C5H5BrNO4Re (space group P-1), 3 GPa | HSE06+D3(BJ) | minimum optical phonon frequency ω_min at the Γ point (imaginary modes negative) 30.08 cm^-1
Cr7Ga (space group I4/mmm) | DFT-PBEsol (remark: doubtful) | minimum optical phonon frequency ω_min at the Γ point (imaginary modes negative) 176.7 cm^-1
Sc4BP2 (space group I4/mmm) | PET-OMAD-S (machine-learned potential) | minimum optical phonon frequency ω_min at the Γ point (imaginary modes negative) 102.2 cm^-1
ordered Mo0.5W0.5O3 (space group P4mm) | DFT-r2SCAN (remark: doubtful: two programs disagree under PBEsol) | minimum optical phonon frequency ω_min at the Γ point (imaginary modes negative) -228.8 cm^-1
C24H20ClNO2Te2 (space group P-1) | r²SCAN+D3(BJ) | minimum optical phonon frequency ω_min at the Γ point (imaginary modes negative) 28.77 cm^-1
NbNi2Si (space group Fm-3m) | vdW-DF2 | minimum optical phonon frequency ω_min at the Γ point (imaginary modes negative) 121.1 cm^-1 | reflectance R at λ = 589 nm 49.66 % | n(589 nm) 4.215 | extinction coefficient k at 589 nm 2.509 | n(193 nm) 1.451 | extinction coefficient k at 193 nm 2.398
FeCo6Pd (space group Pmm2) | EAM (force field) | minimum optical phonon frequency ω_min at the Γ point (imaginary modes negative) 77.19 cm^-1
WIr5Al4 (space group P4/mmm) | PET-OMat-S (machine-learned potential) | minimum optical phonon frequency ω_min at the Γ point (imaginary modes negative) 58.00 cm^-1
ULa2O6 (space group P-3m1) | LDA+U | minimum optical phonon frequency ω_min at the Γ point (imaginary modes negative) 81.95 cm^-1 | average ε_∞ 5.843 | directionally averaged long-wavelength refractive index 2.417 | birefringence (n_e − n_o) -0.164
ordered Hf0.75Zr0.25Cu (space group P4/mmm) | MACE-MPA-0 (machine-learned potential) | minimum optical phonon frequency ω_min at the Γ point (imaginary modes negative) 51.00 cm^-1
SrB6 (space group Pm-3m), under uniaxial strain of -2.25% in the [110] direction | AM05 | minimum optical phonon frequency ω_min at the Γ point (imaginary modes negative) 141.7 cm^-1
La2LuAg (space group I4/mmm) | MACE-MPA-0 (machine-learned potential) | minimum optical phonon frequency ω_min at the Γ point (imaginary modes negative) 41.32 cm^-1
Mo2RhNi (space group P4/mmm) | DFT-HSE06 | minimum optical phonon frequency ω_min at the Γ point (imaginary modes negative) 134.2 cm^-1
CsY2TlTe4 (space group P-6m2) | SG4 | minimum optical phonon frequency ω_min at the Γ point (imaginary modes negative) 32.17 cm^-1 | average ε_∞ 8.558 | directionally averaged long-wavelength refractive index 2.925
C7H10O5 (space group P1), 1 GPa | MACE-MPA-0+D3(BJ) (machine-learned potential) | minimum optical phonon frequency ω_min at the Γ point (imaginary modes negative) 82.39 cm^-1
Sr3Rh7Cu2 (space group R-3m) | PET-OMat-S (machine-learned potential) | minimum optical phonon frequency ω_min at the Γ point (imaginary modes negative) 70.71 cm^-1